Relaxed structures from a DFT study of an O vacancy near the interface of SiO2 on Si(001) (model 3)

They can include metastable forms and reference structures, such as a clean host or a free molecule. Learned potentials proposed many of the starting structures, and made any amorphous part.

A reaction's end (H7O68Si133, charge +1), relaxed in r2SCAN:
208
Lattice="10.8886 0 0 0 10.8886 0 0.5359 0.1607 30.0152" pbc="T T T"
O 2.817 8.223 0.178
O 8.328 2.743 0.276
Si 1.667 7.134 0.648
Si 1.294 1.298 0.735
Si 4.386 4.128 0.69
Si 3.929 9.348 0.663
Si 7.253 1.616 0.828
Si 7.454 7.406 0.783
Si 9.146 9.122 0.759
Si 9.451 3.798 0.873
Si 2.811 5.438 1.888
Si 2.832 0.063 2.005
Si 8.328 5.549 1.984
Si 0.089 8.237 1.997
Si 5.579 8.234 1.96
Si 5.671 2.802 2.105
Si 8.303 10.87 2.113
Si 0.048 2.623 2.205
Si 1.481 4.105 3.346
Si 4.22 6.792 3.284
Si 4.226 1.41 3.362
Si 6.984 4.203 3.424
Si 9.711 6.817 3.398
Si 1.45 9.597 3.372
Si 6.84 9.591 3.423
Si 9.625 1.284 3.546
Si 2.85 2.763 4.715
Si 5.553 5.5 4.743
Si 2.845 8.178 4.652
Si 8.273 8.193 4.705
Si 5.529 0.06 4.784
Si 8.284 2.762 4.776
Si 0.153 5.453 4.753
Si 0.137 10.868 4.842
Si 1.494 1.4 6.107
Si 6.905 1.417 6.125
Si 4.201 4.121 6.09
Si 9.671 4.099 6.113
Si 1.51 6.837 6.077
Si 6.921 6.853 6.095
Si 4.165 9.541 6.075
Si 9.619 9.516 6.127
Si 8.283 5.466 7.434
Si 5.546 8.209 7.444
Si 11.005 8.162 7.446
Si 2.827 10.906 7.449
Si 11.016 2.737 7.474
Si 5.546 2.769 7.466
Si 2.848 5.479 7.456
Si 8.272 10.92 7.462
Si 4.179 1.394 8.793
Si 9.637 1.382 8.832
Si 1.49 4.102 8.811
Si 6.927 4.12 8.811
Si 4.205 6.844 8.821
Si 9.648 6.805 8.8
Si 1.456 9.546 8.801
Si 6.891 9.571 8.813
Si 8.264 8.172 10.12
Si 5.524 0.06 10.156
Si 2.846 2.745 10.175
Si 8.27 2.755 10.182
Si 11 5.437 10.154
Si 5.575 5.478 10.168
Si 2.82 8.203 10.167
Si 10.997 10.895 10.176
Si 1.481 1.375 11.522
Si 6.861 1.42 11.529
Si 4.226 4.111 11.524
Si 9.649 4.103 11.545
Si 1.475 6.787 11.498
Si 6.938 6.83 11.529
Si 9.6 9.517 11.486
Si 4.162 9.605 11.516
Si 10.931 8.095 12.806
Si 5.55 8.236 12.802
Si 8.199 10.877 12.797
Si 11.01 2.718 12.871
Si 2.869 5.46 12.868
Si 8.293 5.464 12.917
Si 2.816 10.938 12.937
Si 5.55 2.796 12.96
Si 9.55 1.334 14.108
Si 1.383 9.448 14.104
Si 1.522 4.07 14.211
Si 4.231 6.903 14.17
Si 6.866 9.557 14.217
Si 4.182 1.44 14.335
Si 6.95 4.156 14.343
Si 9.643 6.802 14.312
Si 10.852 10.755 15.389
Si 2.773 8.193 15.485
Si 8.341 2.696 15.604
Si 11.072 5.401 15.586
Si 5.705 5.749 15.599
Si 8.257 8.241 15.59
Si 5.562 10.944 15.625
Si 3.011 2.974 15.712
O 1.074 0.846 16.102
Si 10.142 3.629 16.8
Si 4.143 4.639 16.817
Si 3.964 9.693 16.795
Si 1.758 6.588 16.864
Si 9.37 9.778 16.918
Si 7.206 1.136 16.962
Si 6.854 7.162 17.113
Si 0.845 1.978 17.234
O 2.356 2.584 17.23
O 2.963 5.616 17.413
O 8.305 10.916 17.474
H 3.09 10.593 17.599
O 4.885 3.96 18.135
H 9.861 3.999 18.206
O 1.057 7.247 18.182
Si 5.327 8.566 18.237
O 6.603 1.904 18.33
O 9.951 9.019 18.259
O 7.542 4.365 18.385
O 0.355 1.194 18.568
Si 6.274 3.428 18.695
Si 7.988 5.919 18.786
O 9.527 6.439 18.841
Si 10.59 7.683 18.923
O 6.031 9.767 19.145
O 4.546 7.583 19.311
Si 11.002 1.153 20.157
O 5.939 3.557 20.417
O 7.616 5.777 20.392
O 10.994 8.044 20.449
O 9.414 1.117 20.546
O 4.924 0.846 20.627
Si 5.765 10.309 20.643
O 0.8 2.486 20.741
O 0.764 10.664 20.732
O 3.39 2.956 20.944
Si 4.49 7.569 20.922
Si 4.827 2.343 21.209
Si 6.465 5.115 21.274
O 7.134 10.749 21.338
O 5.358 6.256 21.407
O 5.031 9.047 21.416
Si 10.987 9.346 21.415
O 1.68 4.884 21.456
O 3.009 7.258 21.482
Si 1.909 3.274 21.59
Si 8.668 0.19 21.663
O 9.433 9.665 21.741
Si 2.367 6.045 22.357
O 5.334 2.431 22.723
O 6.924 4.471 22.662
O 0.858 9.06 22.802
O 8.732 0.964 23.068
O 1.813 2.704 23.089
O 3.571 5.295 23.148
O 1.353 6.611 23.466
Si 6.218 3.402 23.696
H 2.078 3.224 23.858
H 7.572 7.159 23.874
Si 0.663 7.981 23.992
O 9.994 7.685 24.228
O 7.243 2.513 24.532
Si 8.158 1.166 24.559
O 5.299 4.223 24.713
Si 3.954 5.119 24.704
Si 8.6 7.273 24.916
O 7.287 10.754 24.988
O 2.721 4.271 25.325
O 1.332 8.51 25.345
O 4.185 6.557 25.371
O 9.403 1.437 25.537
O 8.747 5.817 25.629
O 5.598 8.784 25.779
H 2.776 10.547 25.761
O 8.174 8.444 25.973
Si 7.001 9.563 26.067
O 0.777 2.73 26.177
Si 2.152 9.399 26.43
Si 4.636 7.666 26.473
Si 2.043 3.611 26.645
Si 10.199 2.238 26.691
O 3.319 8.42 27.03
O 9.371 3.589 27.053
Si 8.988 5.169 27.096
O 3.138 2.657 27.337
O 5.291 4.199 27.467
O 6.953 10.252 27.522
O 1.651 4.82 27.625
O 5.45 6.86 27.622
O 1.14 9.943 27.57
O 5.375 1.489 27.767
O 10.192 6.027 27.781
O 10.41 1.181 27.9
O 7.623 5.33 27.931
Si 4.571 2.858 28.053
Si 6.042 5.458 28.187
Si 6.134 0.29 28.561
Si 0.605 5.543 28.622
Si 11.068 10.749 28.598
O 9.943 9.741 29.193
O 1.395 6.757 29.328
O 5.069 10.24 29.336
H 7.699 7.336 29.364
O 7.183 0.993 29.55
O 4.401 3.141 29.637
H 2.33 2.402 29.747
O 10.962 4.446 29.67
O 5.768 5.371 29.783
O 0.999 0.317 29.908

A reaction's end (H7O68Si133, charge +1), relaxed in r2SCAN:
208
Lattice="10.8886 0 0 0 10.8886 0 0.5359 0.1607 30.0152" pbc="T T T"
O 2.791 8.183 0.096
O 8.282 2.698 0.208
Si 4.397 4.093 0.614
Si 1.63 7.101 0.569
Si 3.924 9.295 0.583
Si 1.285 1.276 0.693
Si 7.229 1.536 0.739
Si 9.388 3.779 0.797
Si 7.441 7.366 0.776
Si 9.124 9.087 0.756
Si 2.805 5.407 1.812
Si 2.834 0.025 1.939
Si 5.559 8.205 1.93
Si 5.667 2.753 2.037
Si 8.309 5.509 1.977
Si 0.085 8.199 1.963
Si 10.921 2.629 2.124
Si 8.285 10.842 2.088
Si 4.206 6.756 3.247
Si 4.219 1.375 3.318
Si 1.479 4.085 3.297
Si 1.458 9.565 3.33
Si 6.969 4.148 3.395
Si 9.711 6.782 3.377
Si 6.827 9.561 3.403
Si 9.626 1.279 3.492
Si 2.848 8.151 4.631
Si 2.848 2.736 4.678
Si 0.164 5.428 4.734
Si 5.546 5.464 4.714
Si 8.274 8.166 4.687
Si 5.527 0.039 4.765
Si 8.291 2.735 4.757
Si 0.143 10.855 4.795
Si 1.5 1.375 6.087
Si 6.915 1.39 6.113
Si 4.202 4.091 6.073
Si 9.681 4.073 6.101
Si 1.519 6.814 6.067
Si 6.925 6.818 6.079
Si 4.172 9.514 6.066
Si 9.631 9.501 6.102
Si 8.299 5.443 7.433
Si 5.561 8.184 7.442
Si 11.02 8.15 7.437
Si 2.838 10.886 7.444
Si 0.141 2.716 7.471
Si 5.563 2.751 7.459
Si 2.864 5.458 7.453
Si 8.29 10.899 7.456
Si 4.202 1.375 8.792
Si 9.656 1.361 8.841
Si 1.509 4.082 8.816
Si 6.946 4.097 8.822
Si 4.224 6.819 8.834
Si 9.67 6.789 8.801
Si 1.473 9.527 8.81
Si 6.915 9.55 8.816
Si 8.293 8.157 10.134
Si 2.877 2.731 10.184
Si 8.295 2.736 10.206
Si 11.032 5.43 10.168
Si 5.602 5.458 10.194
Si 2.847 8.19 10.187
Si 5.551 10.935 10.166
Si 11.021 10.88 10.196
Si 1.523 1.359 11.539
Si 1.51 6.777 11.534
Si 9.628 9.497 11.515
Si 4.198 9.593 11.542
Si 6.883 1.401 11.564
Si 4.252 4.089 11.56
Si 9.684 4.095 11.563
Si 6.969 6.822 11.555
Si 5.592 8.235 12.844
Si 8.218 10.848 12.835
Si 11.069 2.72 12.886
Si 2.921 5.46 12.916
Si 8.334 5.463 12.944
Si 10.971 8.092 12.853
Si 5.573 2.775 13.015
Si 2.863 10.933 12.974
Si 9.604 1.321 14.091
Si 4.297 6.903 14.236
Si 1.444 9.44 14.154
Si 1.578 4.066 14.258
Si 6.893 9.538 14.3
Si 4.216 1.412 14.422
Si 6.983 4.169 14.37
Si 9.678 6.8 14.362
Si 10.9 10.767 15.406
Si 8.389 2.685 15.562
Si 11.118 5.399 15.63
Si 2.826 8.182 15.556
Si 5.791 5.775 15.688
Si 8.29 8.214 15.681
Si 5.589 10.909 15.745
Si 3.069 2.99 15.792
O 1.089 0.91 16.096
Si 10.121 3.653 16.82
Si 4.242 4.649 16.903
Si 1.808 6.571 16.931
Si 9.427 9.787 16.944
Si 7.285 1.177 16.981
Si 4.01 9.613 16.958
Si 0.844 2.014 17.255
O 2.356 2.619 17.286
Si 6.951 7.148 17.307
O 3.04 5.628 17.476
O 8.37 10.933 17.49
H 3.102 10.536 17.697
O 5.054 4.042 18.185
H 9.712 4.034 18.186
O 6.803 2.041 18.295
O 1.099 7.224 18.252
O 10.015 9.024 18.282
Si 5.42 8.532 18.447
O 0.348 1.175 18.558
Si 6.348 3.454 18.936
O 7.587 4.509 19.023
Si 10.653 7.715 19.001
O 9.592 6.479 19.066
Si 8.015 6.074 19.226
O 6.012 9.851 19.269
O 4.935 7.512 19.673
Si 10.953 1.268 20.136
O 9.362 1.228 20.507
O 5.867 3.199 20.451
O 11.09 8.182 20.496
O 0.695 2.663 20.619
Si 5.679 10.465 20.728
O 4.683 0.845 20.754
O 0.723 10.837 20.836
O 7.771 6.362 20.861
O 3.272 2.987 21.091
Si 4.741 2.381 21.255
O 1.642 5.032 21.326
Si 4.67 7.737 21.256
Si 10.946 9.487 21.435
O 7.058 10.977 21.371
Si 1.777 3.41 21.541
Si 8.616 0.314 21.62
O 3.143 7.313 21.57
O 4.973 9.29 21.608
O 9.356 9.759 21.671
O 5.642 6.848 22.231
Si 2.374 6.095 22.297
Si 7.118 6.201 22.334
O 5.268 2.529 22.793
O 7.075 4.641 22.853
O 0.741 9.177 22.868
O 1.406 2.95 23.046
O 8.749 1.033 23.061
O 3.487 5.218 23.092
O 1.353 6.674 23.407
Si 6.202 3.502 23.667
H 1.887 3.313 23.797
Si 0.553 7.972 23.92
O 9.873 7.54 23.952
Si 8.363 7.19 24.3
Si 8.084 1.198 24.51
O 7.239 2.595 24.527
Si 3.877 5.102 24.645
O 5.298 4.34 24.712
H 8.44 4.873 24.754
O 7.158 10.78 24.856
O 2.687 4.209 25.296
O 8.614 5.648 25.321
O 4 6.57 25.288
O 7.805 8.263 25.388
O 1.013 8.419 25.39
O 9.305 1.366 25.556
H 2.571 10.412 25.576
O 5.348 8.835 25.718
Si 6.815 9.524 25.838
O 0.714 2.694 26.19
Si 4.445 7.657 26.403
Si 1.949 9.339 26.359
Si 2.02 3.552 26.618
Si 10.129 2.191 26.668
O 9.258 3.569 26.922
Si 8.934 5.139 26.992
O 3.113 8.369 26.979
O 3.131 2.6 27.294
O 6.944 10.126 27.344
O 5.311 4.12 27.395
O 10.185 6.015 27.499
O 5.296 6.822 27.516
O 1.026 9.987 27.513
O 1.63 4.766 27.602
O 5.384 1.403 27.697
O 7.553 5.464 27.706
O 10.309 1.202 27.928
Si 4.582 2.78 27.989
Si 5.964 5.45 28.073
Si 6.166 0.175 28.443
Si 0.539 5.546 28.501
Si 10.987 10.755 28.593
O 1.304 6.749 29.248
O 9.887 9.722 29.183
O 5.111 10.125 29.235
O 7.224 0.876 29.435
H 7.709 7.285 29.352
O 10.744 4.497 29.503
O 4.423 3.087 29.568
H 2.33 2.36 29.688
O 5.773 5.332 29.674
O 0.957 0.308 29.878

A reaction's end (H7O68Si133, charge +1), relaxed in HSE06:
208
Lattice="10.8886 0 0 0 10.8886 0 0.5359 0.1607 30.0152" pbc="T T T"
O 2.812 8.179 0.16
O 8.309 2.703 0.267
Si 1.656 7.093 0.624
Si 3.93 9.298 0.647
Si 1.291 1.267 0.735
Si 4.396 4.111 0.653
Si 7.243 1.558 0.793
Si 7.458 7.37 0.808
Si 9.142 9.094 0.776
Si 9.425 3.768 0.854
Si 2.821 5.413 1.87
Si 2.829 0.015 1.99
Si 8.326 5.51 2.001
Si 0.093 8.198 1.989
Si 5.576 8.202 1.965
Si 5.668 2.764 2.069
Si 8.296 10.841 2.114
Si 0.049 2.611 2.182
Si 4.224 1.376 3.342
Si 1.49 4.08 3.334
Si 4.222 6.759 3.284
Si 6.978 4.155 3.416
Si 9.719 6.783 3.398
Si 1.456 9.556 3.367
Si 6.84 9.561 3.425
Si 9.632 1.264 3.529
Si 2.857 2.732 4.703
Si 5.558 5.463 4.737
Si 2.854 8.147 4.653
Si 8.281 8.162 4.701
Si 5.533 0.038 4.778
Si 8.293 2.732 4.77
Si 0.169 5.426 4.751
Si 0.145 10.843 4.826
Si 1.504 1.371 6.099
Si 6.918 1.388 6.12
Si 4.21 4.089 6.085
Si 9.683 4.07 6.106
Si 1.524 6.808 6.078
Si 6.932 6.819 6.09
Si 4.176 9.514 6.073
Si 9.631 9.491 6.117
Si 8.301 5.438 7.432
Si 0.133 8.141 7.439
Si 5.562 8.181 7.442
Si 2.841 10.881 7.446
Si 0.141 2.712 7.47
Si 5.565 2.745 7.46
Si 2.866 5.452 7.455
Si 8.288 10.894 7.456
Si 4.202 1.37 8.785
Si 9.654 1.356 8.831
Si 1.508 4.077 8.808
Si 6.947 4.092 8.812
Si 4.223 6.816 8.825
Si 9.67 6.781 8.794
Si 1.473 9.521 8.801
Si 6.913 9.546 8.81
Si 8.291 8.15 10.115
Si 2.873 2.723 10.167
Si 8.291 2.729 10.188
Si 11.029 5.423 10.152
Si 5.599 5.452 10.172
Si 2.842 8.182 10.17
Si 5.549 10.929 10.152
Si 11.019 10.873 10.175
Si 1.518 1.351 11.512
Si 6.88 1.395 11.54
Si 4.249 4.083 11.53
Si 9.678 4.086 11.536
Si 1.504 6.769 11.51
Si 6.965 6.813 11.526
Si 9.626 9.492 11.487
Si 4.19 9.587 11.514
Si 11.059 2.708 12.849
Si 10.965 8.087 12.82
Si 5.582 8.223 12.801
Si 8.218 10.84 12.801
Si 2.912 5.448 12.879
Si 8.326 5.452 12.906
Si 2.854 10.923 12.94
Si 5.564 2.767 12.978
Si 9.601 1.314 14.057
Si 1.436 9.435 14.119
Si 1.566 4.053 14.21
Si 4.282 6.894 14.187
Si 6.883 9.527 14.243
Si 6.974 4.156 14.325
Si 9.668 6.789 14.312
Si 4.204 1.404 14.375
Si 10.887 10.754 15.37
Si 8.378 2.675 15.516
Si 2.821 8.173 15.51
Si 11.11 5.392 15.568
Si 5.764 5.753 15.625
Si 8.269 8.198 15.616
Si 3.042 2.97 15.741
Si 5.584 10.899 15.675
O 1.066 0.866 16.107
Si 10.117 3.647 16.752
Si 4.215 4.628 16.841
Si 7.271 1.153 16.915
Si 1.798 6.557 16.871
Si 4.011 9.616 16.892
Si 9.402 9.762 16.881
Si 0.825 2.011 17.222
O 2.338 2.606 17.235
Si 6.914 7.134 17.218
O 3.023 5.611 17.415
O 8.35 10.908 17.424
H 3.112 10.536 17.64
O 5.026 4.011 18.117
H 9.722 4.037 18.119
O 6.759 1.996 18.228
O 1.081 7.204 18.188
O 9.995 8.994 18.21
Si 5.401 8.527 18.383
O 11.198 1.24 18.552
Si 6.315 3.411 18.856
O 7.566 4.458 18.896
Si 10.635 7.693 18.929
O 9.572 6.454 18.974
Si 8.006 6.019 19.056
O 6.01 9.81 19.238
O 4.851 7.51 19.582
Si 10.93 1.255 20.131
O 5.85 3.188 20.383
O 11.062 8.147 20.426
O 9.346 1.195 20.52
O 4.705 0.825 20.709
O 0.677 2.619 20.682
O 7.725 6.283 20.706
Si 5.677 10.43 20.694
O 0.711 10.794 20.751
O 3.269 2.965 21.033
Si 4.737 2.361 21.206
Si 4.588 7.729 21.158
O 1.621 4.973 21.406
Si 10.947 9.451 21.369
O 7.057 10.895 21.364
O 3.092 7.265 21.516
O 4.921 9.26 21.546
Si 8.613 0.257 21.623
Si 1.792 3.35 21.573
O 9.367 9.713 21.637
Si 6.955 6.009 22.056
O 5.591 6.806 22.09
Si 2.362 6.069 22.324
O 5.247 2.511 22.743
O 6.997 4.57 22.72
O 0.788 9.163 22.78
O 8.749 0.944 23.07
O 1.519 2.838 23.075
O 3.505 5.247 23.121
O 1.366 6.693 23.426
H 7.745 6.849 23.407
Si 6.187 3.453 23.645
H 1.952 3.246 23.829
Si 0.641 8.041 23.918
O 9.953 7.668 24.067
Si 8.102 1.185 24.516
O 7.221 2.545 24.464
O 5.312 4.31 24.686
Si 3.904 5.096 24.67
Si 8.627 7.201 24.772
O 7.173 10.791 24.921
O 2.712 4.21 25.315
O 4.065 6.552 25.324
O 1.179 8.553 25.329
O 9.32 1.406 25.544
O 8.72 5.791 25.512
O 7.923 8.364 25.599
O 5.426 8.805 25.737
H 2.715 10.522 25.736
Si 6.843 9.569 25.933
O 0.741 2.685 26.185
Si 4.512 7.642 26.435
Si 2.056 9.398 26.41
Si 2.022 3.56 26.633
Si 10.148 2.211 26.67
O 9.322 3.582 26.981
Si 8.959 5.155 27.02
O 3.189 8.376 26.999
O 3.125 2.617 27.328
O 5.296 4.137 27.43
O 6.914 10.175 27.426
O 5.359 6.82 27.549
O 1.622 4.772 27.605
O 1.069 9.958 27.553
O 10.183 6.004 27.671
O 5.362 1.431 27.765
O 7.579 5.385 27.802
O 10.337 1.172 27.895
Si 4.565 2.811 28.034
Si 5.999 5.436 28.119
Si 6.143 0.22 28.522
Si 0.569 5.517 28.576
Si 11.012 10.753 28.601
O 9.914 9.725 29.206
O 1.364 6.711 29.309
O 5.102 10.164 29.316
H 7.715 7.285 29.389
O 7.211 0.915 29.497
O 4.398 3.124 29.608
O 10.867 4.445 29.611
O 5.766 5.344 29.716
H 2.369 2.355 29.755
O 0.96 0.329 29.89

A reaction's end (H7O68Si133, charge +1), relaxed in HSE06:
208
Lattice="10.8886 0 0 0 10.8886 0 0.5359 0.1607 30.0152" pbc="T T T"
O 2.799 8.158 0.121
O 8.292 2.678 0.237
Si 4.397 4.088 0.613
Si 1.636 7.073 0.577
Si 3.926 9.274 0.598
Si 1.286 1.259 0.711
Si 7.23 1.522 0.747
Si 9.403 3.756 0.81
Si 7.451 7.353 0.795
Si 9.132 9.083 0.765
Si 2.813 5.394 1.831
Si 5.565 8.187 1.945
Si 5.665 2.742 2.037
Si 8.318 5.491 1.986
Si 0.089 8.181 1.965
Si 2.827 10.885 1.954
Si 10.923 2.606 2.148
Si 8.283 10.828 2.1
Si 4.219 1.359 3.319
Si 1.484 4.067 3.309
Si 4.211 6.741 3.261
Si 1.456 9.54 3.343
Si 6.971 4.133 3.398
Si 9.715 6.768 3.381
Si 6.829 9.545 3.413
Si 9.625 1.258 3.507
Si 2.851 8.133 4.64
Si 2.852 2.719 4.684
Si 0.168 5.415 4.738
Si 5.552 5.447 4.72
Si 8.277 8.149 4.689
Si 5.527 0.027 4.768
Si 8.29 2.72 4.761
Si 0.143 10.834 4.804
Si 1.501 1.359 6.089
Si 6.915 1.376 6.115
Si 4.206 4.075 6.077
Si 9.682 4.06 6.1
Si 1.522 6.797 6.073
Si 6.929 6.803 6.081
Si 4.174 9.501 6.068
Si 9.631 9.482 6.107
Si 8.302 5.429 7.432
Si 0.133 8.134 7.438
Si 5.563 8.17 7.44
Si 2.84 10.871 7.444
Si 0.142 2.702 7.468
Si 5.565 2.736 7.461
Si 2.867 5.442 7.454
Si 8.29 10.885 7.456
Si 9.657 1.348 8.836
Si 4.203 1.359 8.79
Si 1.51 4.067 8.813
Si 6.949 4.083 8.819
Si 4.226 6.806 8.831
Si 9.672 6.774 8.799
Si 1.475 9.512 8.808
Si 6.916 9.536 8.814
Si 8.296 8.143 10.127
Si 2.878 2.717 10.178
Si 8.297 2.723 10.201
Si 5.605 5.447 10.187
Si 11.035 5.418 10.163
Si 2.848 8.176 10.183
Si 5.553 10.92 10.163
Si 11.023 10.868 10.188
Si 1.526 1.345 11.531
Si 4.255 4.076 11.548
Si 1.512 6.764 11.529
Si 6.972 6.811 11.546
Si 9.63 9.486 11.504
Si 4.199 9.579 11.537
Si 6.884 1.388 11.556
Si 9.686 4.083 11.555
Si 10.975 8.085 12.842
Si 5.592 8.22 12.836
Si 8.221 10.834 12.822
Si 11.072 2.708 12.873
Si 2.927 5.446 12.905
Si 8.336 5.453 12.932
Si 5.573 2.763 13.003
Si 2.865 10.92 12.965
Si 9.608 1.31 14.072
Si 1.448 9.431 14.147
Si 1.584 4.052 14.243
Si 4.301 6.884 14.229
Si 9.679 6.792 14.344
Si 6.891 9.528 14.286
Si 4.216 1.401 14.411
Si 6.983 4.157 14.353
Si 10.897 10.759 15.39
Si 8.392 2.675 15.537
Si 2.833 8.167 15.542
Si 11.125 5.392 15.6
Si 5.791 5.75 15.685
Si 8.283 8.201 15.663
Si 5.593 10.902 15.729
Si 3.064 2.973 15.785
O 1.072 0.892 16.108
Si 10.12 3.654 16.785
Si 4.239 4.627 16.905
Si 1.812 6.555 16.911
Si 4.02 9.6 16.939
Si 9.417 9.779 16.915
Si 7.287 1.175 16.962
Si 0.832 2.013 17.247
O 2.346 2.606 17.273
Si 6.95 7.135 17.292
O 3.039 5.611 17.464
O 8.368 10.929 17.466
H 3.114 10.519 17.683
H 9.693 4.053 18.14
O 5.05 4.032 18.21
O 1.091 7.206 18.224
O 10.017 9.011 18.241
O 6.811 2.05 18.285
Si 5.425 8.521 18.432
O 0.331 1.207 18.565
Si 6.366 3.459 18.918
Si 10.662 7.722 18.978
O 7.591 4.517 19.052
O 9.594 6.494 19.077
Si 8.023 6.092 19.224
O 6.034 9.839 19.242
O 4.942 7.522 19.673
Si 10.945 1.294 20.143
O 9.358 1.267 20.524
O 5.919 3.223 20.487
O 11.117 8.211 20.455
O 4.696 0.868 20.648
O 0.693 2.687 20.62
Si 5.687 10.477 20.681
O 0.713 10.862 20.835
O 7.772 6.359 20.866
O 3.28 3.027 20.982
Si 4.708 2.372 21.205
O 7.049 0.121 21.338
O 1.649 5.046 21.338
Si 4.67 7.77 21.25
Si 10.938 9.499 21.409
Si 1.796 3.427 21.518
Si 8.613 0.311 21.603
H 6.684 4.108 21.624
O 3.157 7.32 21.571
O 4.949 9.334 21.569
O 9.339 9.756 21.585
O 5.675 6.926 22.234
Si 2.37 6.119 22.308
Si 7.158 6.306 22.364
O 6.87 4.511 22.535
O 5.174 2.489 22.765
O 0.701 9.186 22.849
O 1.515 2.905 23.013
O 8.749 0.975 23.062
O 3.483 5.24 23.099
O 1.341 6.705 23.393
Si 6.118 3.41 23.675
H 1.935 3.3 23.78
O 9.829 7.552 23.897
Si 0.5 7.983 23.906
O 7.193 2.537 24.449
Si 8.083 1.161 24.509
Si 8.416 7.052 24.464
O 5.325 4.377 24.657
Si 3.871 5.112 24.65
O 7.141 10.773 24.871
O 2.72 4.175 25.294
O 4.007 6.563 25.294
O 7.772 8.265 25.349
O 8.633 5.734 25.393
O 0.97 8.434 25.37
O 9.287 1.39 25.543
H 2.555 10.396 25.576
O 5.329 8.831 25.741
Si 6.806 9.502 25.843
O 0.722 2.672 26.165
Si 4.437 7.648 26.421
Si 1.921 9.324 26.352
Si 2.013 3.536 26.615
Si 10.119 2.219 26.655
O 9.285 3.59 26.923
Si 8.919 5.173 26.911
O 3.082 8.342 26.961
O 3.12 2.592 27.305
O 6.927 10.117 27.347
O 5.293 4.106 27.388
O 5.285 6.8 27.519
O 1.009 9.97 27.512
O 1.608 4.754 27.577
O 10.165 5.995 27.569
O 5.37 1.392 27.718
O 7.552 5.416 27.726
O 10.304 1.194 27.892
Si 4.572 2.773 27.998
Si 5.976 5.427 28.067
Si 6.16 0.164 28.454
Si 0.527 5.514 28.512
Si 10.978 10.763 28.581
O 9.889 9.736 29.201
O 1.325 6.699 29.267
O 5.117 10.114 29.261
O 7.216 0.868 29.447
H 7.714 7.261 29.376
O 4.416 3.086 29.574
O 10.808 4.453 29.551
H 2.372 2.356 29.744
O 5.758 5.32 29.668
O 0.956 0.329 29.854
